{"formula": "4H-SiC", "case": "complex formed by nitrogen at the carbon position and a vacant carbon site, one C(h) and one C(k) site, total magnetic moment 0 μB in charge state +3 and 1 μB in charge state +2, metastable configuration for charge +2", "xc": "HISS", "remark": "the pair isn't bound at some charges; such values missed their lab check", "FWHM at 0 K of the luminescence from electron capture by a centre of charge +3 [eV]": 0.37, "PL band width W(0 K) for hole capture by the +2 state [eV]": 0.43}